First-principles data

Compound & Symmetry & Functional & Theoretical band gap with spin-orbit coupling [eV] & Density [g/cm³] \\
\hline
PZT 75/25 & P2_1 & hybrid DFT (HSE06) & 3.44 & 7.87 \\